Calculated properties

- HfZr3N4 (R-3m), -2.25% uniaxial strain along [0001]: DFT-PBEsol calculated band gap Eg 0.00 eV
- Cr4Ir7Sn6 (Im-3m, #229): DFT-PBE highest spin moment of any atom 3.370 μ_B
- ZrGe2Si3N8 (C2, #5): HSE06@PBE calculated band gap Eg 3.23 eV
- BaTiO3 (Amm2), +2% biaxial strain in the (100) plane: rigid-ion Morse (force field) (remark: doubtful) strain energy per atom 6.267 meV per atom, average in-plane stress (σxx + σyy)/2 (tensile > 0) 3.795 GPa